Computed values

rSCAN run on In2GeSiO7 (Cm), neutral point defect H_i, 33-atom simulation cell, with respect to the elemental phases (remark: doubtful: it includes the strain energy of another functional's geometry) finished: formation energy = 0.80 eV
PET-OMat-S (machine-learned potential) run on CaCN2 (C2/m), neutral point defect Va_C, (0001) biaxial strain ε = -0.5%, 32-atom cell, relative to the pure elements finished: formation energy = 3.35 eV
PET-OMat-S (machine-learned potential) run on BiSb3Se2Te4 (Cm), neutral point defect Sb_Te (site 1 of 4), 30-atom simulation cell, with respect to the elemental phases (remark: doubtful: it includes the strain energy of another functional's geometry) finished: formation energy = 0.68 eV
r2SCAN+rVV10 run on chromium oxide (CrO3) (Ama2), neutral point defect Va_O (site 1 of 3), 32-atom cell, O-rich growth conditions (remark: doubtful) finished: formation energy = 1.21 eV
SCAN run on AlB2-type VB2, neutral point defect Va_B, 24-atom cell, B-rich growth conditions (remark: doubtful: it includes the strain energy of another functional's geometry) finished: formation energy = 0.96 eV
DFT-PBE run on SnPb2S2Se (P3m1), neutral point defect Pb_i, 24-atom simulation cell, with respect to the elemental phases finished: formation energy = 2.76 eV
LAK run on Al4SbPAs2 (Pm), neutral point defect As_P, 32-atom simulation cell, with respect to the elemental phases (remark: doubtful: it includes the strain energy of another functional's geometry) finished: formation energy = 0.26 eV
DFT-PBEsol run on hafnium carbide (Hf8C5) (R-3m), neutral point defect Va_C (site 1 of 3), 26-atom cell, C-rich growth conditions finished: formation energy = 3.30 eV
DFT-r2SCAN run on SnSi5C4Ge2 (P3m1), neutral point defect Si_Ge (3-fold site), 36-atom simulation cell, with respect to the elemental phases (remark: doubtful: it includes the strain energy of another functional's geometry) finished: formation energy = -0.26 eV
DFT-PBEsol run on WAs2 (C2/m), neutral W vacancy, 36-atom cell, As-rich (remark: doubtful: it includes the strain energy of another functional's geometry) finished: formation energy = 0.70 eV
PBE+D3 run on As2Sb2SeTe5 (Cm), neutral point defect Va_Te (site 3 of 5), 30-atom simulation cell, with respect to the elemental phases (remark: doubtful: it includes the strain energy of another functional's geometry) finished: formation energy = 1.52 eV
vdW-DF2 run on ordered Si2.5Ge0.5C2 (Cm), neutral point defect Va_C (site 3 of 4), 30-atom simulation cell, with respect to the elemental phases (remark: doubtful: it includes the strain energy of another functional's geometry) finished: formation energy = 2.47 eV
MACE-MPA-0 (machine-learned potential) run on TiZrHfGeO8 (I-4), neutral point defect O_i, 24-atom simulation cell, with respect to the elemental phases finished: formation energy = 2.10 eV
SevenNet-0 (machine-learned potential) run on AlGa4As2Sb3 (R3m), neutral point defect Al_Sb (site 3 of 3), 30-atom simulation cell, with respect to the elemental phases finished: formation energy = 0.86 eV
DFT-PBE run on ordered Hf0.5Ti0.5N (P4/mmm), neutral point defect Va_Ti, (001) biaxial strain ε = +2%, 32-atom cell, relative to the pure elements (remark: doubtful: it includes the strain energy of another functional's geometry) finished: formation energy = 2.25 eV
AM05 run on cubic ZrC, neutral point defect Zr_i, 54-atom cell, Zr-rich growth conditions (remark: doubtful: it includes the strain energy of another functional's geometry) finished: formation energy = 8.75 eV
DFT-PBEsol run on indium aluminum oxide (InAlO3) (R32), neutral point defect Va_In, 40-atom simulation cell, with respect to the elemental phases finished: formation energy = 7.35 eV
SevenNet-l3i5 (machine-learned potential) run on In6SbAs4P (Cm), neutral Sb interstitial, 36-atom cell, from the pure elements finished: formation energy = 2.13 eV
PET-OMAD-S (machine-learned potential) run on TaMoN2 (P3m1), neutral Mo vacancy (site 2 of 2), 32-atom cell, from the pure elements finished: formation energy = 0.81 eV
DFT-PBEsol run on Al6Sb5As (Pm), neutral point defect As_Al (site 2 of 6), 24-atom simulation cell, with respect to the elemental phases finished: formation energy = 1.32 eV
DFT (LDA) run on yttrium indium gallium oxide (YIn2GaO6) (R3), neutral point defect Ga_i, 40-atom simulation cell, with respect to the elemental phases (remark: doubtful: it includes the strain energy of another functional's geometry) finished: formation energy = 2.58 eV
PET-OMAD-S (machine-learned potential) run on Si5C3Ge2 (Cm), neutral point defect Va_C (site 3 of 3), 30-atom simulation cell, with respect to the elemental phases finished: formation energy = -1.10 eV
DFT-PBEsol run on ordered Ba0.75Sr0.25 (P6_3/mmc), neutral point defect Va_Ba, 24-atom cell, Sr-rich growth conditions finished: formation energy = 1.16 eV
r2SCAN+rVV10 run on ordered In0.4Ga0.6N (R3m), neutral point defect Va_N (site 5 of 5), 30-atom simulation cell, with respect to the elemental phases finished: formation energy = 3.76 eV
RPBE run on Sr2ZrSnO6 (I4/m), neutral Zr-on-Sr antisite, 30-atom cell, from the pure elements (remark: doubtful) finished: formation energy = 4.00 eV
DFT (LDA) run on ordered In0.5Al0.5N (P3m1), neutral point defect Va_Al, 36-atom simulation cell, with respect to the elemental phases (remark: doubtful: it includes the strain energy of another functional's geometry) finished: formation energy = 9.13 eV
DFT-PBEsol run on GeSb2Te4, neutral point defect Va_Te (next to 6 Sb) in a sheet, 28-atom simulation cell, with respect to the elemental phases finished: formation energy = 1.67 eV
SCAN run on cuprostibite (Cu2Sb), neutral point defect Va_Sb, 24-atom cell, Sb-rich growth conditions (remark: doubtful: it includes the strain energy of another functional's geometry) finished: formation energy = 1.86 eV
DFT-r2SCAN run on Hf2CN (C2/m), neutral point defect C_i, 32-atom simulation cell, with respect to the elemental phases finished: formation energy = 4.61 eV
DFT-r2SCAN run on cadmium indium gallium oxide (Cd2InGa3O8) (R-3m), neutral point defect Ga_Cd, 28-atom simulation cell, with respect to the elemental phases (remark: doubtful: it includes the strain energy of another functional's geometry) finished: formation energy = -0.04 eV
DFT-PBEsol run on PtAu (R-3m), neutral N interstitial, 32-atom cell, Au-rich finished: formation energy = 2.10 eV
DFT-PBE run on zirconium platinum silicide (ZrPtSi2) (Pmn2_1), neutral point defect Va_Pt, 32-atom simulation cell, with respect to the elemental phases (remark: doubtful: it includes the strain energy of another functional's geometry) finished: formation energy = 1.97 eV